Computed values

Q: What does SevenNet-l3i5 (machine-learned potential) give for Ba on the Ca site (Ba_{Ca}) in cubic CaSiO3 perovskite (1 of 8 replaced)?
A: The substitutional energy is 2.20 eV.

Task: estimate the PBEsol result for Li on the Al site (Li_{Al}) in A15 AlNb3 in Pm-3n (25% Li substitution).
Answer: D(E) averaged from about 0.4 eV below to about 0.4 eV above EF 1.261 states/eV per atom

Q: What does r2SCAN+rVV10 give for Al2Fe2La2C(010) in C2/m (4.2-Å-thick slab)?
A: The workfunction is 3.40 eV.

Task: estimate the HISS result for vacancy-ordered double perovskite PdRb2Br6 in Fm-3m.
Answer: theoretical smallest direct gap 2.063 eV

Task: estimate the HSE12s result for Pt3BaAs in Cmcm.
Answer: D(E) averaged from about 0.2 eV below to about 0.2 eV above EF 0.409 states/eV per atom

Task: estimate the r2SCAN+rVV10 result for Co3Fe4 in R-3m (remark: doubtful: it includes the strain energy of another functional's geometry).
Answer: ΔHf -0.19 eV per atom

Q: What does HSE06 give for FeCaPN in P4/nmm?
A: The theoretical band gap is 0.00 eV.

Q: What does HSE06 give for MoNaF6(001) in Fm-3m (4.2-Å-thick slab)?
A: The theoretical band gap is 2.38 eV.

Q: What does PBEsol give for Nb3Ti in P4/mmm?
A: The D(E) averaged from about 0.4 eV below to about 0.4 eV above EF is 1.522 states/eV per atom.

Q: What does r2SCAN+SOC give for a neutral In-site vacancy (V_{In}) (next to 2 Sb and 4 Se) in In4SbSe3 in I4/mmm (supercell size: 32 atoms)?
A: The D(E) averaged from about 0.4 eV below to about 0.4 eV above EF is 0.289 states/eV per atom.

Task: estimate the HSE06 result for Bi2Au3Cd5Pd8 in Cm.
Answer: D(E) averaged from about 0.4 eV below to about 0.4 eV above EF 0.305 states/eV per atom

Q: What does N12-SX give for ZnMg4Se5(11-20) in R3m (8.3-Å-thick slab)?
A: The theoretical smallest direct gap is 3.606 eV.

Q: What does PBEsol give for the (100) surface of Ir3Rh in I4/mmm (5.7 Å film)?
A: The surface energy is 3.20 J/m2.

Task: estimate the HSE06 result for neutral antisite Mg on the Se sublattice (Mg_{Se}) (6-fold site) in Y3MgBa3Se8 in R-3m (supercell size: 30 atoms).
Answer: D(E) averaged from about 0.4 eV below to about 0.4 eV above EF 0.286 states/eV per atom

Task: estimate the r²SCAN result for Sn2Cu4Hf4Si2AsP3 in Fmm2.
Answer: volumetric mass density 9.127 g/cm^3, average nearest-neighbor distance ⟨dNN⟩ 2.561 Å, cell length a 7.394 Å, unit cell dimension b 7.394 Å, unit-cell parameter c 19.03 Å and average distance between As and its 8 nearest neighbours 2.636 Å

Q: What does r²SCAN give for the (10-10) surface of BaAu5 in P6/mmm (8.0 Å film)?
A: The average nearest-neighbor distance ⟨dNN⟩ is 2.844 Å, the vertical distance between the film's topmost and bottommost nuclei is 6.587 Å and the smallest interatomic separation is 2.658 Å.